Simulation summary

[ωB97M-V//ωB97X-D3(BJ)] gas-phase dissociation SnF4(NHMe2) → SnF4 + HNMe2 (remark: not checked against measurements): bond dissociation energy at 0 K = 1.45 eV
[HSE06] HZO (P-1), nitrogen on the oxygen site, ordered alloy, 2i site coordinated by 1 Hf, 2 Zr and 1 O, mean distance 2.20 Å (remark: a further charge may be stable; not checked against measurements): highest stable charge q = 5 e, minimum stable charge q_min = -1 e
[PBEsol] gallium-doped Hf0.5Zr0.5O2 in the polar Pca2_1 phase, Ga on 6.25% of cation sites with compensating V_O on 1.56% of O sites, Hf15Zr15Ga2O63 SQS (one configuration), (111) film strained biaxially by +1%, collective polarization reversal, anions crossing the cation planes, Pbcm-mediated (remark: the same calculation in r2SCAN+rVV10 missed its lab check; real films switch at far lower fields): forward intrinsic coercive field (maximum-slope estimate from the switching path) = 15.7 MV/cm, backward intrinsic coercive field (maximum-slope estimate from the switching path) = 16.4 MV/cm
[r2SCAN+rVV10//rev-vdW-DF2] CH4 on Al/Sc-terminated Al3Sc(111) (remark: the same calculation in rev-vdW-DF2 missed its lab check): E_ad (negative = bound) = -0.20 eV
[HSE06] cubic BAs (F-43m), Mo on B's site, charge -1 (remark: from a small supercell, whose images affect the defect strongly): Mo-As bond length (4 nearest As atoms) = 2.31 angstrom, radial force constant k_r between Mo and each of its 4 nearest As neighbours = 17.8 eV/Å²
[HSE06 on r2SCAN geometries] amorphous Ga-Zn oxide (Ga:Zn = 2:1), O atom (neighbours Ga at 1.82 Å (which has 4 O), Ga at 1.90 Å (3 O), Ga at 1.90 Å (4 O); 2.93 Å from the defect) at an O vacancy holding one H (charge 0; as H on metal; the missing O was bonded to 3 Ga; nearest metals Ga at 1.6 Å, Ga at 1.9 Å, Ga at 2.1 Å, Ga at 3.6 Å and Ga at 3.6 Å) (remark: a learned potential made the glass; this form is never the stable one in HSE06): site-projected s spin magnetisation (PAW sphere) = 0.010 electrons, p-electron spin moment of the atom within its PAW sphere = 0.074 electrons
[LAK on r2SCAN geometries] amorphous phase of In-Ga-Zn-O with 4:2:3 cation stoichiometry, O atom (bonded to 3 In; 2.77 Å from the defect) at an O vacancy (charge 0; the missing O was bonded to 2 In and 2 Ga; nearest metals Ga at 1.5 Å, Ga at 1.9 Å, In at 2.4 Å, In at 2.5 Å and Zn at 3.5 Å) (remark: such values missed their lab check; a learned potential made the glass; it may ionize in a larger cell): NQCC C_Q for ¹⁷O = 4.38 MHz
[r2SCAN] interstitial O in amorphous In-Ga-Zn oxide (In:Ga:Zn = 1:2:1), charge 0, as a peroxide ion, with O bonded to Ga at 1.89 Å, Zn at 2.09 Å, and O bonded to Zn at 2.03 Å, In at 2.16 Å (remark: a learned potential made the glass): oxygen–oxygen bond length = 1.488 angstrom, highest harmonic vibrational frequency of the defect atoms (host fixed) = 880 cm-1, mean QTAIM charge of those O atoms = -0.70 e
[B2GP-PLYP-D3(BJ)//ωB97X-D3(BJ)] gaseous La(iPr-fmd), name: (N,N'-diisopropylformamidinato)lanthanum (remark: a ground state's spin is unsure): E(triplet) − E(singlet) = 0.32 eV
[RPBE//r2SCAN+rVV10] fluorinated wurtzite ZnO(10-10), with 11.9 F per nm², reaction Zn* + 2 F* + CO(g) → Zn vacancy + ZnF2(CO)(g) at a top Zn atom (originally bonded to 4 F and 1 O), 1.34 nm² cell (remark: not checked against measurements; the surface is metastable, as it has a lower form): total reaction energy per atom removed = 1.32 eV
[PBEsol on r2SCAN geometries] aluminum nitride (P63mc), S solute atom at an N lattice site near the I1 SF on (0001), q = +1 (remark: not checked against measurements): dopant segregation energy at the site closest to the fault plane, taken from the side of the polar fault with the lower dopant energy, negative values meaning segregation is favored = 0.028 eV, dopant segregation energy at the most favorable site near the fault, taken from the side of the polar fault with the lower dopant energy, negative values meaning segregation is favored = -0.018 eV
[harmonic transition-state theory on optB88-vdW//rev-vdW-DF2] reaction Ni(iPr-dad)2* → Ni(CH3CH(CH3)NCHCHNC(CH3)CH3)(iPr-dad)* + H* on Ni/Si-terminated NiSi(111) precovered with 13.0 Si per nm², 1.54 nm² cell, iPr-dad: 1,4-diisopropyl-1,4-diazabutadiene (remark: the same calculation in rev-vdW-DF2 missed its lab check on clean surfaces' barriers; the search may have missed a lower arrangement of the layer): log10 of the forward rate constant in s⁻¹ at 200 °C = 6.8, log10 of the forward rate constant in s⁻¹ at 300 °C = 7.7, log10 of the forward rate constant in s⁻¹ at 400 °C = 8.3, log10 of the reactive sticking probability at 300 °C = 0.0
[r2SCAN] amorphous phase of In-Ga-Zn-O with 5:1:6 cation stoichiometry, 18 O atoms (those within 4 Å of the defect) at an O vacancy holding one H (charge -1; as H on metal; the missing O was bonded to 1 In and 3 Zn; nearest metals Zn at 1.6 Å, Zn at 1.8 Å, In at 2.0 Å, Zn at 2.2 Å and Zn at 3.1 Å) (remark: not checked against measurements; a learned potential made the glass; it may ionize in a larger cell; metals trap two of the electrons, and in HSE06 such forms are almost never as stable as charge +1; without the cell's charged background, about 0.2 eV higher per unit of positive charge): mean initial-state ΔE_B(O 1s) relative to the same atoms with no defect = -0.05 eV
[rev-vdW-DF2] adsorbed C atom on the Si-terminated TiSi(210) surface (b < c < a) (remark: the surface itself rearranges): net Bader charge of the adsorbate = -2.01 e, work-function difference between the surface with and without the adsorbate, one adsorbate per 0.97 nm² = -0.09 eV, highest adsorbate normal-mode frequency (harmonic approximation) = 859 cm-1
[r2SCAN+rVV10] polar orthorhombic (Pca21) Hf0.5Zr0.5O2 with Gd on 6.25% of the cation sites and compensating vacancies on 1.56% of the O sites, (111) film at -1% biaxial strain, one quasi-random Hf15Zr15Gd2O63 cell (remark: not checked against measurements): cell length a = 5.240 angstrom, unit-cell edge b = 5.043 angstrom, cell length c = 5.087 angstrom
[r2SCAN] polar orthorhombic (Pca21) Hf0.5Zr0.5O2 with Al on 6.25% of the cation sites, Si on 3.12% of the cation sites and compensating vacancies on 1.56% of the O sites, stress-free, one quasi-random Zr15Hf14Al2SiO63 cell, single domain, axis 1 the long one and 3 along the polarization as counted from fluorite (remark: not checked against measurements; the polar phase is strongly distorted): thin-film piezoelectric coefficient d33,f along c, substrate-clamped = -4.00 pm/V
[r2SCAN with half a core hole] In-Ga-O in the amorphous phase (In:Ga at. ratio 3:1), O atom (of a hydroxyl; neighbours Ga at 1.91 Å (which has 5 O), Ga at 1.95 Å (5 O); H at 0.978 Å; 0.98 Å from the defect) at interstitial H (charge +1; as a hydroxyl; nearest metals Ga at 2.4 Å, In at 2.5 Å, Ga at 2.5 Å, In at 2.6 Å and In at 3.3 Å) (remark: such values missed their lab check; a learned potential made the glass): O K-edge onset energy relative to that of the same atom in the defect-free cell = 2.40 eV, O K-edge XAS spectral centroid relative to that of the same atom in the absence of the defect = 1.63 eV
[r2SCAN+rVV10] polar Pca2₁ phase of HfO2 with 12.5 cat.% V and N on 6.25% of anion sites, zero stress, one Hf28V4O60N4 special quasirandom structure (SQS): mean Bader net atomic charge on vanadium = 2.20 e, mean Bader net atomic charge on hafnium = 2.72 e, mean Bader net atomic charge on oxygen = -1.34 e, mean Bader net atomic charge on nitrogen = -1.22 e
[PBE0-D3(BJ)/SMD//B3LYP-D4] cleavage of the Ga–N bond by aqueous HF2⁻ in the Ga(OH)2(H2O)-NHGa(OH)2(H2O) cluster model of GaN, 3 additional explicit waters, etchant concentration 1 mol/L, via initial coordination of the entering group to the metal (remark: this method missed its lab check; the metal has fewer neighbors than in many solids, so may react far more easily than its film; the metal may hold too few waters; ωB97M-V's barriers on metals are below measured ones; forms with a further bridge, which can be much lower, were left out): largest free energy barrier at 25 °C measured from the reactants or any preceding minimum = 56.1 kJ mol⁻¹, common logarithm of the transition-state theory (TST) rate per bond per second in 1 molar etchant at 25 °C = 3.0
[r2SCAN + Landauer transport] Mn substituting for Co at the Σ11 (113)[1-10] symmetric tilt grain boundary in fluorite CoSi2, 2.13 solute atoms per nm² (remark: this method missed its lab check on pure metals' clean boundaries; the functionals differ widely on the added resistance; what a magnetic solute adds depends strongly on the functional; the functionals differ on the solute's moment; may not be converged): RA_doped − RA_clean = -0.1 fΩ m², Sharvin-corrected specific resistance = 1.88 fΩ m², 1 − T̄ (T̄ = mean electron transmission probability) = 60.2 %, conductance per area from the Landauer formula = 0.3194 ×10¹⁵ S/m²
[PBE0-D3(BJ)] gas-phase reaction HfCp2Me2 + HF → HfCp2MeF + CH4: magnitude of the imaginary frequency at the transition state = 224 cm-1, interatomic distance between fluorine and hydrogen in the transition state, for the bond that breaks = 1.045 angstrom, interatomic distance between hafnium and carbon in the transition state, for the bond that breaks = 2.399 angstrom, r‡(C···H), forming = 1.523 angstrom, r‡(Hf···F), forming = 2.562 angstrom
[PBE0-D3(BJ)//ωB97X-D3(BJ)] gaseous NbF, name: niobium monofluoride (remark: not checked against measurements): first vertical ionization energy = 7.46 eV, adiabatic ionization energy = 7.38 eV, EA (vertical) = 0.72 eV
[ωB97X-D3(BJ)] transition state of the gas-phase reaction Hf(MeCp)2(CH3)2 + B(OH)(OSiH3)2 → Hf(OB(OSiH3)2)(MeCp)2(CH3) + CH4, singlet path; second reactant: a molecular model of boron's hydroxyl; surface modeled: silica: breaking Hf–C bond length = 2.53 angstrom, breaking-bond Hf-C MBO = 0.72, breaking H–O bond length = 1.10 angstrom, breaking-bond H-O MBO = 0.52, length of the developing hafnium–oxygen bond = 2.39 angstrom, MBO(Hf···O) for the bond being formed = 0.26
[rev-vdW-DF2] OSiO/Mo(321): closest O(ads)–Mo(surf) contact = 2.14 angstrom, closest Si(ads)–Mo(surf) contact = 2.42 angstrom, longest O–Si bond in the adsorbed species = 1.69 angstrom